{"compound": "Cu2O", "space_group": "Pn-3m", "system": "N on O's site, charge -1, atom: Cu with 1 N at 1.81 Å and 1 O at 1.87 Å, 1.8 Å from the defect", "method": "r2SCAN ΔSCF", "remark": "such values missed their lab check, which had only other elements", "Cu 2p XPS chemical shift relative to the defect-free host [eV]": -0.64, "initial-state contribution to the Cu 2p core-level shift relative to the perfect crystal [eV]": -0.52, "screening contribution to the Cu 2p binding-energy shift with respect to the pristine crystal [eV]": -0.12}